Calculated properties

Within r²SCAN, Sc8ZrN6 [R-3] is found to have an energy of formation of -1.73 eV per atom.
Within r²SCAN, Sc2RuSnC [P4/mmm] is found to have a shear modulus of 66.5 GPa, a Young's modulus of 172 GPa, a Poisson ratio of 0.29, a density of 6.43 g/cm³, a hydrostatic bulk modulus of 132 GPa and a universal anisotropy index of 0.76.
Within r²SCAN+rVV10, EuAuSb [P63/mmc] is found to have a states at Fermi level with spin-orbit coupling of 0.23 per eV per atom.
Within HSE, Bi₄Pd₄Zr₃ [I4̄2m] is found to have a calculated band gap of 0.55 eV.
Zn₂LaSr₂ [P4/mbm] was studied in r²SCAN, where its colour CIELAB (L*) equals 83, its colour CIELAB (a*) equals -1, its colour CIELAB (b*) equals 10 and its colour CIELAB (C*) equals 10.
Within HSE, FeBrCl [Cmc21] is found to have a sizes of the largest moments within atomic spheres (Fe) of 3.62 μB and a sizes of the largest moments within atomic spheres (Br) of 0.10 μB.
Within r²SCAN, the 121Sb Mössbauer spectrum of Ca2Sb2O5 [Pnma] is found to have a mean isomer shift against InSb of -1.26 mm/s.
TiAgRbTe₃ [P2₁/m] was studied in r²SCAN+rVV10, where its energy of formation equals -0.80 eV per atom.
Within r²SCAN+rVV10 shifted to the HSE06 gap, Cs2GdYS4 [P-3m1] is found to have an onset of direct absorption at 1 per μm of 3.64 eV, a calculated onset above band gap of 0.52 eV, an onset of direct absorption at 10 per μm of 3.79 eV, a direct absorption at 589 nm of 0.00 per μm and an efficiency of an ideal solar cell 0.5 μm thick by direct absorption of 1.2 %.
Within r²SCAN, Ga₄CoSr [Pmma] is found to have an absorption of a small sphere in water (400 to 700 nm) of 13 μm²/μm³ and an absorption of a small sphere in water (700 to 1350 nm) of 4.0 μm²/μm³.
LaIr2Zn3 [P6/mmm] was studied in r²SCAN, where its mean Bader basin volume (La) equals 20.8 Å³, its mean Bader basin volume (Ir) equals 21.8 Å³ and its mean Bader basin volume (Zn) equals 13.9 Å³.
Within r²SCAN+rVV10, UNa₃Ge₂Se₆ [C2/m] is found to have an electrons per atom (filled shells, Se 4p) of 4.6 and a band centre from the valence band top (filled shells, Se 4p) of -2.24 eV.